DFT results

bare TiN(100) versus amorphous Al2O3 with 7.2 OH per nm², initial uptake of bis(ethylbenzene)molybdenum after the inhibitor acetic acid (100 Pa; a full layer wherever it stays), precursor at 10 Pa
functional: transition-state theory on optB88-vdW//r2SCAN+rVV10 (no better than guessing on published processes)
remark: r2SCAN+rVV10 missed its lab check on sticking probabilities; first steps on ideal surfaces, not a film's selectivity; one patch of a glass that a learned potential made; the slab has a lower form; this approach missed its lab check on selectivity; uptake on Al2O3 is rough; uptake on TiN(100) is rough
log10 of the uptake rate on TiN(100) over that on Al2O3 (150 °C): -27.4
log10 of the uptake rate on TiN(100) over that on Al2O3 (250 °C): -22.7
log10 of the uptake rate on TiN(100) over that on Al2O3 (350 °C): -19.2